Simulation summary

| Formula | Space group | Functional | Net moment [μB/atom] |
|---|---|---|---|
| rhombohedral GeSi7 | R3m | r²SCAN | 0.00 |
| NaCl-type yttrium monobismuthide | - | r²SCAN+rVV10 | 0.00 |